DFT results

DFT (PBE) predicts that SnPbSi (space group No. 156) has a DOS near EF (about ±0.4 eV) of 0.445 states/eV per atom.
DFT (LDA) gives Ta3Ti2WN6 (space group No. 143) a DOS near EF (about ±0.4 eV) of 0.129 states/eV per atom.
WC gives C14 TaMn2 (+1.6% biaxial strain in the (0001) plane, other dimensions held) a DOS near EF (about ±0.4 eV) of 1.462 states/eV per atom.
DFT (LDA) predicts that Cu6FeGeS8 (space group No. 216) has a DOS near EF (about ±0.4 eV) of 0.543 states/eV per atom, a spin polarization around the Fermi energy of 2.92 % and a largest local magnetic moment (spin contribution) of 2.216 μB.
optB88-vdW gives TaMo3S5Se3 (space group No. 6) (-0.75% uniaxial strain along [001]) a DOS near EF (about ±0.4 eV) of 0.227 states/eV per atom, a strain energy per atom of 0.197 meV per atom and a σ (uniaxial, tension positive) of -0.403 GPa.
DFT (PBE) predicts that TiMo2NbO8 (space group No. 35) has a DOS near EF (about ±0.4 eV) of 0.440 states/eV per atom.
DFT (r2SCAN) gives Ga7PSb6 (space group No. 160) a DOS near EF (about ±0.4 eV) of 0.030 states/eV per atom.
DFT (PBE) gives RhTa3O8 (space group No. 10) (remark: doubtful: the average over energy may be far from the value at the Fermi level itself, and can even change the other way) a DOS near EF (about ±0.4 eV) of 0.363 states/eV per atom.